At the DFT (r2SCAN) level, Nb3W in P4/mmm, No. 123 shows a shear modulus of 32 GPa and a Young's modulus of 91 GPa.

According to DFT (r2SCAN), CaIrP in P2_13, No. 198 has a shear modulus of 30 GPa and a Young's modulus of 82 GPa.